CsZr18Se4S12 (space group Cmm2) / r²SCAN / formation energy -1.63 eV per atom
Ti5SiSb3 (space group P63/mcm) / GGA-PBEsol / formation energy -0.68 eV per atom
Ac3CdP3Te (space group R3m) / r²SCANh / formation energy -1.47 eV per atom
Sr3PbSe4 (space group Cmmm) / r²SCAN+rVV10 / formation energy -1.95 eV per atom
Ni7B3 (space group P63mc) / r²SCAN / formation energy -0.26 eV per atom
Ca4Ag4Bi4Ge4(OH)3Se14Cl (space group P21/m) / r²SCAN+rVV10 / formation energy -0.92 eV per atom
(H3O)CdCl2F (space group P-3m1) / r²SCAN+rVV10 / formation energy -1.38 eV per atom
Eu6ClF13 (space group P3) / r²SCAN / formation energy -4.10 eV per atom